Calculated properties

InGaZnO4 with an amorphous structure, O atom (neighbours Zn at 2.07 Å (which has 4 O), In at 2.20 Å (5 O), In at 2.29 Å (5 O), In at 2.36 Å (5 O); 2.4 Å from the defect) at an O vacancy holding one H (charge -1; as H on metal; the missing O was bonded to 3 In; nearest metals In at 1.9 Å, In at 2.0 Å, In at 2.2 Å, Zn at 3.0 Å and In at 3.1 Å); LAK ΔSCF on r2SCAN geometries (remark: not checked against measurements; a learned potential made the glass; it may ionize in a larger cell; metals trap two of the electrons, and in HSE06 such forms are almost never as stable as charge +1; without the cell's charged background, about 0.2 eV higher per unit of positive charge); O 1s core-level shift (CLS) from the mean O binding energy in the pristine film: -0.66 eV